DFT results

* hexagonal TaN (P-6m2), cleavage along a (10-10) plane decorated with O interstitials, WC-type structure, 2.95 O per nm² or 1 per 4 primitive cells of the plane, neutral cell, cut between atomic planes 1.70 Å apart, with N outermost on one side and Ta on the other, with O on the relaxed surface after cleaving: r2SCAN meta-GGA (remark: r2SCAN probably overstates the clean faces' magnetism; the clean faces are a reconstruction, which may need heat to form) work function (of the face with O, on the side cut with Ta outermost) 6.05 eV